Formula  Symmetry  System  Theory  Stress along the uniaxial loading direction (positive for tension) [GPa]
monoclinic WO3  P21/c, No. 14  -1% uniaxial strain along [100]  r2SCAN meta-GGA  0.705